According to binary-encounter-Bethe (BEB) theory on G0W0 levels//ωB97X-D3(BJ), gaseous SiO(OH)2 (name: dihydroxooxosilicon) (remark: this method missed its lab check) has a peak total electron-impact ionisation cross-section of 8.09 Å².

At the r2SCAN+rVV10 level, a surface Mo atom (bonded to H and 10 Mo, and to Si of the adsorbate; 0.1 Å above the adsorbate-free surface's top heavy atom; one of 2 alike) beside reacted SiH3(NEt2) (split into C4H11NSi (on Mo) and 2 × H (on Mo)) on bare Mo(110) (coverage 0.89 per nm²) (remark: other products may be lower) shows a r(Mo-H) of 1.91 Å, a d_min(Mo–Mo) of 2.67 Å, a longest Mo–Mo bond of 3.17 Å and a Mo–Si(ads) bond length of 2.50 Å.

At the r2SCAN+rVV10//rev-vdW-DF2 level, the reaction CH3CHC* → CH2CHC* + H* on Sc/Si-terminated ScSi(010) (axes c < a < b) (remark: not checked against measurements) shows an energy of reaction with all species adsorbed separately of 0.01 eV.

At the PBEsol on r2SCAN geometries level, K diffusion via vacancies in cubic TiN [Fm-3m] (substitutional on the Ti site, paired with V_Ti) (remark: not checked against measurements) shows a solute–vacancy binding energy (positive = attractive) of 0.00 eV.

According to binary-encounter-Bethe (BEB) theory on G0W0 levels//ωB97X-D3(BJ), gaseous GaH3(OMe2) (name: (dimethyl ether)trihydridogallium) (remark: this method missed its lab check) has a peak total electron-impact ionisation cross-section of 12.0 Å².

At the r2SCAN molecular dynamics level, the recoil ejection of SiF2 from the surface of initially bare β-Si3N4(10-10), then modified (added HF: 6.8 per nm²) (13.9 eV center-of-mass recoil of SiF2 along the outward normal, with its Si atom 2.26 Å below the highest atom and 2 Si-N bonds to the substrate, cell area 1.32 nm², T = 0 K, one trajectory) shows a greatest atomic displacement in the substrate at the instant the recoiling SiF2 escapes of 0.45 Å.

According to LAK on r2SCAN geometries, an H atom (neighbours Ga at 1.68 Å (which has 4 O), Ga at 1.93 Å (3 O); nearest O at 2.58 and 2.60 Å) at an O vacancy holding one H (charge 0; as H on metal; the missing O was bonded to 3 Ga; nearest metals Ga at 1.7 Å, Ga at 1.9 Å, Ga at 2.2 Å, Ga at 3.0 Å and Zn at 3.4 Å) in amorphous InGaZnO4 generated with a cooling rate of 3 K/ps (remark: a learned potential made the glass; this form is never the stable one in HSE06) has a s-projected atomic spin population (PAW sphere) of 0.037 electrons.

According to HSE06 (relaxed in HSE06), amorphous indium zinc oxide (In:Zn = 1:2 in atomic ratio) with interstitial chlorine (where at net charge -1 it sits as a chloride ion forming 2.33 Å, 2.51 Å and 2.66 Å Cl–Zn bonds, electron chemical potential at the CBM, referred to (1/2)Cl2) (remark: a learned potential made the glass; not checked against measurements; one site in one model; includes a lasting rearrangement of the glass) has a defect formation energy E^f[X^q] for q = -1 of -0.95 eV.

At the DFT (PBEsol) level, P on the Mo site at the tetragonal MoSi2(110)/Ti(0001) coincidence interface (0.71 nm² of interface per solute atom, supercell with 4:9 surface cells, rotation angle 0.1°, in-plane strains in Ti of 2.8% and 2.5%) (remark: not checked against measurements; an idealized interface, with no sites tried inside the Ti) shows an impurity segregation energy at the most favourable site with respect to a substitutional lattice site in bulk MoSi2 (negative = exothermic) of -4.75 eV.

According to r2SCAN-D4//ωB97X-D3(BJ), the exchange reaction MoH2(O)Cl2(g) + SiH4(g) → MoH3(O)Cl(g) + SiH3Cl(g) (remark: not checked against measurements) has a ΔH_r(T = 298 K) of 11.3 kJ mol⁻¹.

At the RPBE//rev-vdW-DF2 level, the reaction Al(CH3)2Cl* → Al(CH3)Cl* + CH3* on Al-terminated θ-CuAl2(001) precovered with 1.1 iPr-amd per nm² (1.83 nm² cell, iPr-amd: N,N'-diisopropylacetamidinate) (remark: the clean surface's cell may differ in width) shows a ΔΔE_TS (covered − clean, each vs. gas phase) of 0.52 eV.

According to r2SCAN+rVV10 with HSE06 band edges, substitutional Sb on the Se site in tetragonal ordered Mg0.5Zn0.5Se [P-4m2] (chemically ordered alloy) (remark: a charge may not be stable; a further charge may be stable; this method missed its lab check) has a most positive stable charge state of 3 e.